DFT results

Crystal  Symmetry  System  Functional  Remark  Result
MnCo5  P4/mmm  (110) slab, 6.9-Å-thick slab  PBEsol  -  work function φ 4.66 eV
Zr4TiC5  I4/mmm  -  PBEsol  -  average DOS within approximately ±0.2 eV of the Fermi level 0.148 states/eV per atom
Sc2IrNi3  R-3m  V_Sc⁰, 24 atoms per supercell  rMS-RPBEl  -  average DOS within approximately ±0.4 eV of the Fermi level 0.869 states/eV per atom
Sr2Ag6Sn  P-3m1  (11-20) slab, 11.9-Å-thick slab  PBEsol  -  calculated band-gap energy 0.00 eV
TiTa2Sb  P4_2/mmc  Hf_Ti, on 1 of 8 sublattice sites  SevenNet-0 (machine-learned potential)  -  substitutional energy 0.14 eV
MgScAu2  Fm-3m  (110) slab, 9.3-Å-thick slab  r2SCAN  -  average nearest-neighbour interatomic distance 2.819 Å; z_max − z_min of the slab's atomic positions 7.036 Å; smallest interatomic separation 2.794 Å
Ca3Ag2Zn  P4/mmm  (101) slab, 13.8-Å-thick slab  PET-MAD-S 1.6 (machine-learned potential)  -  surface energy σ 0.87 J/m2
Sc2In2AlN5  R-3m  Hf_Sc, on 1 of 8 sublattice sites  r2SCAN  doubtful  substitutional energy 1.02 eV
Hf5Zn  Cmmm  (010) slab, 6.5-Å-thick slab  r2SCAN  -  average nearest-neighbour interatomic distance 2.993 Å; z_max − z_min of the slab's atomic positions 4.110 Å; smallest interatomic separation 2.990 Å
Ce2Pd4PtGa3  P-4m2  -  MS0  doubtful: the cells may be in different spin or electronic states, so their differences needn't come from the stated change  magnetic moment 0.18 μB/atom
BaAgSF  P4/nmm  (100) slab, 16.8-Å-thick slab  AM05  -  conduction band minimum below the vacuum level 2.27 eV
EuFCl  P4/nmm  (100) slab, 10.1-Å-thick slab  HSE06  -  conduction band minimum below the vacuum level 1.21 eV
Y5As3  P-31m  Si substituting for As, 1 in 18  HSE06  -  average DOS within approximately ±0.4 eV of the Fermi level 0.573 states/eV per atom
Y2MnSnO6  R3  neutral H interstitial, 40-atom cell  HSE06  -  calculated largest Eg near the Fermi energy 1.133 eV; calculated energy gap between occupied and unoccupied states 1.133 eV; total spin magnetic moment of the cell 19 Bohr magnetons; largest on-site spin moment 4.558 Bohr magnetons
TiMoS4  P-6m2  -  rev-vdW-DF2  doubtful: the average over energy may be far from the value at the Fermi level itself, and can even change the other way  average DOS within approximately ±0.4 eV of the Fermi level 0.287 states/eV per atom
Sb6S4Se2Te3  Cm  two-dimensional structure, 1-layer slab  r2SCAN+D3(BJ)  doubtful  conduction band minimum below the vacuum level 4.30 eV